DFT results

Formula; Theory; Remark; Result
single Hf atom adsorbed on Mg(0001); RPBE; "the same calculation in r2SCAN+rVV10 missed its lab check on barriers; the adatom is partly embedded, or the surface buckles under it"; lowest hopping diffusion barrier 0.071 eV
individual Co adatom on Ta(110) at +1.5% (tensile) in-plane biaxial strain; r²SCAN+rVV10; "not checked against measurements; functionals disagree on its spin"; lowest hopping diffusion barrier 0.503 eV
isolated W adatom on Ru(0001) covered with 0.25 ML of N; r²SCAN+rVV10; "not checked against measurements; the slab's magnetism may be an artefact; the added element's arrangement is assumed"; lowest hopping diffusion barrier 0.810 eV
lone Co ad-atom directly on InAs(110), with no layer in between; r²SCAN+rVV10; "this method missed its lab check on barriers; the adatom is only metastable, as it can enter the surface; the search for paths was incomplete; the adatom is metastable, as it's lower once it enters or rearranges the surface; it may sink or react before it hops; a saddle lies slightly off the traced path; it lies within the top layers, so is no ordinary adatom"; "lowest hopping diffusion barrier 0.216 eV; hopping diffusion barrier E_hop along the next-easiest direction after the easiest 1.145 eV"
a single Co adatom on Al(110); PBEsol; "the same calculation in r2SCAN+rVV10 missed its lab check on barriers; the adatom is metastable, as it's lower once it enters or rearranges the surface"; "lowest hopping diffusion barrier 0.746 eV; hopping diffusion barrier E_hop along the next-easiest direction after the easiest 1.739 eV; adatom–surface atom exchange barrier, Eex 0.408 eV"
single Cr adatom on one-layer MoTe₂; HSE06//r²SCAN+rVV10; the same calculation in r2SCAN+rVV10 missed its lab check on barriers; lowest hopping diffusion barrier 0.180 eV
single Au adatom on θ-TaN(0001) carrying a complete NH layer on the next N sites; r²SCAN+rVV10; "this method missed its lab check on barriers; the program warned about an electronic state; the slab's magnetism may be an artefact; an idealized termination"; lowest hopping diffusion barrier 0.015 eV
a single Na adatom on Ni(100); RPBE; the same calculation in r2SCAN+rVV10 missed its lab check on barriers; lowest hopping diffusion barrier 0.073 eV
isolated Ni adatom on Pt(111) under 3% biaxial compressive strain; RPBE; not checked against measurements; lowest hopping diffusion barrier 0.197 eV
single O adatom on one-layer MoSe₂; rev-vdW-DF2; the same calculation in r2SCAN+rVV10 missed its lab check on barriers; lowest hopping diffusion barrier 1.795 eV
single Co atom adsorbed on Zn(0001); r²SCAN+rVV10; "this method missed its lab check on barriers; the adatom is metastable, as it's lower once it enters or rearranges the surface; functionals disagree on its spin"; "lowest hopping diffusion barrier 0.057 eV; adatom–surface atom exchange barrier, Eex 0.457 eV"
single B atom adsorbed on Mo(211); r²SCAN+rVV10; "this method missed its lab check on barriers; the slab's magnetism may be an artefact"; lowest hopping diffusion barrier 0.873 eV
single C atom adsorbed on Ag(100); r²SCAN+rVV10; "this method missed its lab check on barriers; the saddle lies beneath the surface"; lowest hopping diffusion barrier 0.924 eV
lone S ad-atom directly on AlN(101̄0), with no layer in between; HSE06//r²SCAN+rVV10; the same calculation in r2SCAN+rVV10 missed its lab check on barriers; "lowest hopping diffusion barrier 1.684 eV; hopping diffusion barrier E_hop along the next-easiest direction after the easiest 1.684 eV"
one W adatom on graphene stretched biaxially by 3%; rev-vdW-DF2; "the same calculation in r2SCAN+rVV10 missed its lab check on barriers; assumes that the spin changes freely along the path; functionals disagree on its spin"; lowest hopping diffusion barrier 0.264 eV
a single Co adatom on monolayer h-BN under 1.5% of biaxial tension; r²SCAN+rVV10; this method missed its lab check on barriers; lowest hopping diffusion barrier 0.144 eV
single Al atom adsorbed on W(211); r²SCAN+rVV10; "this method missed its lab check on barriers; the program warned about an electronic state; the slab's magnetism may be an artefact"; "lowest hopping diffusion barrier 0.490 eV; hopping diffusion barrier E_hop along the next-easiest direction after the easiest 1.806 eV; adatom–surface atom exchange barrier, Eex 2.408 eV"
single Pt atom adsorbed on Rh(110); RPBE; the same calculation in r2SCAN+rVV10 missed its lab check on barriers; "lowest hopping diffusion barrier 0.699 eV; hopping diffusion barrier E_hop along the next-easiest direction after the easiest 1.275 eV; adatom–surface atom exchange barrier, Eex 0.869 eV"
single Al adatom on single-layer MoS₂ with its in-plane lattice constant expanded by 3% in both directions; r²SCAN+rVV10; "this method missed its lab check on barriers; may depend on the cell and k-mesh"; lowest hopping diffusion barrier 0.284 eV
single C atom adsorbed on monolayer 1T-SnS₂; rev-vdW-DF2; "the same calculation in r2SCAN+rVV10 missed its lab check on barriers; the adatom is metastable, as it's lower once it enters or rearranges the surface; it may sink or react before it hops"; lowest hopping diffusion barrier 1.427 eV
single Hf adatom on one-layer WSe₂; PBEsol; "the same calculation in r2SCAN+rVV10 missed its lab check on barriers; the adatom is metastable, as it's lower once it enters or rearranges the surface"; lowest hopping diffusion barrier 0.774 eV
a single Cl adatom on Ir(100); RPBE; the same calculation in r2SCAN+rVV10 missed its lab check on barriers; lowest hopping diffusion barrier 0.266 eV
a single H adatom on Nb(110); r²SCAN+rVV10; this method missed its lab check on barriers; lowest hopping diffusion barrier 0.299 eV
isolated Au adatom on Cu(100) under 1.5% biaxial compressive strain; RPBE; not checked against measurements; "lowest hopping diffusion barrier 0.440 eV; adatom–surface atom exchange barrier, Eex 0.931 eV"
a single Al adatom on Zr(0001); RPBE; "the same calculation in r2SCAN+rVV10 missed its lab check on barriers; the program warned about an electronic state; the slab's magnetism may be an artefact"; lowest hopping diffusion barrier 0.135 eV
isolated Ag adatom on NH-terminated TiN(111) (1 ML NH on the sites of the next N layer); rev-vdW-DF2; "the same calculation in r2SCAN+rVV10 missed its lab check on barriers; an idealized termination"; lowest hopping diffusion barrier 0.022 eV
single Bi adatom on clean tetragonal W₂N(001) (β-Mo₂N structure); RPBE; "the same calculation in r2SCAN+rVV10 missed its lab check on barriers; the surface is metastable, as it has a lower form"; lowest hopping diffusion barrier 1.436 eV
lone Ge ad-atom directly on ZrN(100), with no layer in between; r²SCAN+rVV10; "this method missed its lab check on barriers; the program warned about an electronic state"; lowest hopping diffusion barrier 1.703 eV
single Mn atom adsorbed on Pd(111); RPBE; "the same calculation in r2SCAN+rVV10 missed its lab check on barriers; the slab's magnetism may be an artefact"; lowest hopping diffusion barrier 0.106 eV
single Sn atom adsorbed on monolayer 1T-PtS₂; r²SCAN+rVV10; "this method missed its lab check on barriers; may depend on the cell and k-mesh"; lowest hopping diffusion barrier 0.108 eV
single Co atom adsorbed on the pristine β-Si₃N₄(0001) surface; HSE06//r²SCAN+rVV10; "the same calculation in r2SCAN+rVV10 missed its lab check on barriers; the adatom is metastable, as it's lower once it enters or rearranges the surface; assumes that the spin changes freely along the path; the surface is metastable, as it has a lower form"; lowest hopping diffusion barrier 1.087 eV